First-principles data

crystal & space group & case & theory & remark & result & expt. \\
\hline
orthorhombic Ga5As3Te3 & Pmm2, #25 & Ge_Ga (next to 3 As and 1 Te), 1 out of 15 & PET-OMAD-S (machine-learned potential) & - & substitution energy 1.1 eV & - \\
β-Cr2N & P-31m & Cu substituting for Cr, 1 in 18 & DFT-HSE06 & - & density of states within about 0.4 eV of the Fermi level 0.553 states/eV per atom & - \\
cubic barium disilicide & - & - & DFT-HSE06 & - & calculated widest gap near the Fermi level 0.388 eV; calculated gap between filled and empty levels 0.388 eV & BaSi2 (orthorhombic): band gap = 1.3 eV (polycrystal, resistivity vs temperature) \\
beta-CoGa & - & As_Ga, 1 out of 16 & BEEF-vdW & doubtful: it includes the strain energy of another functional's geometry & substitution energy 1.0 eV & - \\
hexagonal Nb4AuSiC2 & P-6m2, #187 & - & MACE-MPA-0 (machine-learned potential) & - & shear modulus (Hill average) 70.97 GPa; Young's modulus (Hill average) 187.9 GPa; elastic constant C11 251.3 GPa; elastic constant C12 120.7 GPa; elastic constant C13 147.2 GPa; elastic constant C33 272.2 GPa & - \\
ordered Cd0.8Zn0.2S & - & (010)-oriented slab, ~10 Å slab cut parallel to {110} of the cubic parent structure, with Se occupying the outermost S sites & DFT-PBEsol & - & electron affinity 4.2 eV & - \\
orthorhombic Pd8AuSn2 & Immm, #71 & v_Pd^{0} (next to 2 Au, 8 Pd and 2 Sn), supercell size: 33 atoms & DFT-r2SCAN & - & density of states within about 0.4 eV of the Fermi level 0.400 states/eV per atom & - \\
orthorhombic BiInO3 (bismuth indate) & Pna21, #33 & (010) slab, 8.4 Å thick film & HSEsol & - & calculated smallest direct gap 3.847 eV & - \\